When Ti2RuIrO8 (Cmm2) is calculated with LDA, the density of states within about 0.4 eV of the Fermi energy is 0.464 states/eV per atom and the maximum local spin moment is 0.003 μ_B.
We ran RPBE on cubic PdS2 and found that its density of states within about 0.4 eV of the Fermi energy is 0.569 states/eV per atom.
We ran MS2 on MnCoP (Pnma, #62) and found that its density of states within about 0.4 eV of the Fermi energy is 0.344 states/eV per atom, its spin polarization near the Fermi level is -17.32 % and its maximum local spin moment is 2.743 μ_B.
When Pd2SeS3 (Pc) (+1.6% biaxial strain in the (001) plane, other dimensions held) is calculated with rev-vdW-DF2, the density of states within about 0.4 eV of the Fermi energy is 0.176 states/eV per atom, the energy relative to the unstrained structure is 3.741 meV/atom and the average in-plane stress (tensile positive) is 1.978 GPa.
When Mg5Hg (P2/m) is calculated with PBEsol, the density of states within about 0.4 eV of the Fermi energy is 0.354 states/eV per atom.
When W2Sn2S5Se3 (Cm) is calculated with rev-vdW-DF2 (remark: doubtful: the average over energy may be far from the value at the Fermi level itself, and can even change the other way), the density of states within about 0.4 eV of the Fermi energy is 0.367 states/eV per atom.
When CaCdPt5Zn5 (P3m1, #156) (constrained to the CaCdNi5Zn5 lattice) is calculated with r²SCAN, the density of states within about 0.4 eV of the Fermi energy is 0.356 states/eV per atom.
We ran r2SCAN+rVV10 on V3S4 (C2/m, #12) (ferromagnetically ordered) and found that its density of states within about 0.4 eV of the Fermi energy is 0.399 states/eV per atom, its spin polarization near the Fermi level is 30.26 % and its maximum local spin moment is 1.915 μ_B.
When ordered Ta0.25Nb0.75Se2 (P2/m, #10) (+1.5% axial strain in the [100] direction) is calculated with PBEsol, the density of states within about 0.4 eV of the Fermi energy is 0.639 states/eV per atom.
When Ru2PtNiSi8 (R3m, #160) is calculated with PBE, the density of states within about 0.4 eV of the Fermi energy is 0.364 states/eV per atom.
We ran PBE on ordered Ta0.5Nb0.5As0.375P0.625 (Pm, #6) (+0.8% axial strain in the [100] direction) and found that its density of states within about 0.4 eV of the Fermi energy is 0.237 states/eV per atom, its energy relative to the unstrained structure is 0.718 meV/atom and its uniaxial normal stress (compression negative) is 1.859 GPa.
When ordered Mg0.5Hg0.5Te (P4/mmm, #123) is calculated with LDA, the density of states within about 0.4 eV of the Fermi energy is 0.351 states/eV per atom.